Nb on Ca's site in CaF2 (space group Fm-3m) was studied in DD-RSH-CAM, where its Nb–F nearest-neighbour bond length for charge 0 equals 2.32 Å, its Δr(Nb) from the lattice site, q = 0 equals 0.00 Å, its Nb–F nearest-neighbour bond length for charge -1 equals 2.46 Å and its Δr(Nb) from the lattice site, q = -1 equals 0.00 Å.